Simulation summary

Compound & System & Method & Remark & Resonance frequency for phonon scattering [THz] \\
\hline
zinc blende silicon carbide & strontium replacing silicon, charge state +2, 2 unpaired electrons & r2SCAN + T-matrix & not checked against measurements; the defect's scattering is probably a little low; a weak resonance can come from the cell's size; leaves out scattering by the defect's spin or reorientation & 3.3 \\